According to DFT (r2SCAN), the (11-20) surface plane of Mn2SeTe [R3m, no. 160] (film thickness 8.5 Å) (remark: not the ground state) has a net moment of 2.50 μB per atom.
At the DFT-LDA level, CoPd [R-3m] shows a net moment of 1.04 μB per atom. Experimentally, CoPd (phase not stated) has a saturation moment per atom of 1.16 μB.
According to revPBE, the (001) surface plane of B-phase vanadium dioxide (film thickness 18.5 Å) has a net moment of 0.33 μB per atom.
According to DFT (PBEsol), the (110) surface of FeCo2NiB2 [Fmm2] (7.2 Å film) has a net moment of 0.79 μB per atom.
According to DFT (PBE), MnZnTe2 [P312, no. 149] (remark: not the ground state) has a net moment of 1.11 μB per atom.
At the revPBE level, IrRu2VO8 [Pm, no. 6] shows a net moment of 0.04 μB per atom.
At the rev-vdW-DF2 level, an isolated sheet of CrAgP2Se6 [C2, no. 5] (2-layer slab) shows a net moment of 0.30 μB per atom.
At the WC level, the (0001) surface of hcp Ni [P63/mmc] (8.0 Å film) shows a net moment of 0.65 μB per atom.
At the DFT (r2SCAN) level, the (110) surface plane of Pd2CoFe [Pmmm, no. 47] (film thickness 4.4 Å) shows a net moment of 1.53 μB per atom.
According to DFT (PBE), the (010) surface plane of MnW [Cmm2, no. 35] (film thickness 4.2 Å) has a net moment of 0.78 μB per atom.
According to DFT (PBEsol), Fe2RuIrCe4Si4 [I-42m, no. 121] has a net moment of 0.16 μB per atom.
At the DFT (r2SCAN) level, the (110) surface of VCo2Sn [Fm-3m] (4.2 Å film) (remark: doubtful) shows a net moment of 0.20 μB per atom.